DFT results

* titanium nickel arsenide Ti2NiAs [P2_1/m], (001) face, 13.1 Å thin film: r2SCAN+rVV10 surface energy γ 2.24 J/m2
* rhenium gallium silicide ReGaSi [P4/nmm], (110) face, 6.7 Å thin film: r2SCAN meta-GGA surface energy γ 2.11 J/m2